Simulation summary

pyrochlore-type Sc₂Si₂O₇, (110) slab
functional: DFT-r2SCAN
ionization energy: 6.39 eV

S2 Sc1 Tl1 (space group R3̄m), (0001) slab
functional: DFT-r2SCAN
ionization energy: 4.27 eV

TiSnO3 (space group P6322), (0001) surface
functional: r²SCAN+rVV10
ionization energy: 4.90 eV

Be1 Cd2 Mg1 S4 (space group C222₁), (110) slab
functional: DFT-r2SCAN
ionization energy: 6.64 eV